Formula; System; Method; Remark; Result
bare amorphous InGaZnO4; "N atom (bonded to 2 H and N, and to Zn of the surface; donating an H bond to O; one of 2 alike) of intact adsorbed N2H4, coverage 0.86 per nm²"; r2SCAN ΔSCF on r2SCAN+rVV10 geometries; "not checked against measurements; one small patch, and a learned potential made the glass"; "N 1s binding energy minus that of N bonded to 2 H and N in gaseous N2H4 1.61 eV; initial-state contribution to the N 1s core-level shift relative to N bonded to 2 H and N in gas-phase N2H4 3.58 eV; ΔBE_final-state(N 1s) vs. N bonded to 2 H and N in N2H4(g) -1.97 eV"
alpha-quartz SiO2; nearest-neighbor F_O–Al_Si pair, charge -1, spin 1/2, about C1 symmetry, nucleus: Al with 3 O at 1.71 to 1.73 Å and 1 F at 1.76 Å, part of the defect, 2.97 Å from the atom with the most spin; DD-PBE0 on HSE06 geometries; "this charge is never the stable one; the isotropic part lacks core polarization"; "isotropic ²⁷Al HFCC 3.35 MHz; ²⁷Al anisotropic hyperfine constant b (A∥ = a + 2b) 2.43 MHz"
H2* dissociation to 2 H* on Ru(0001) pre-covered with 11.8 O atoms/nm²; cell cross-section 1.02 nm^2; harmonic transition-state theory on RPBE//rev-vdW-DF2; -; "common logarithm of the rate constant of the back reaction in s⁻¹ per site, at 300 °C and unit coverages 9.7; log10 of the unblocked reaction probability per gas-surface encounter at 300 °C (no blocking by the layer) -6.1"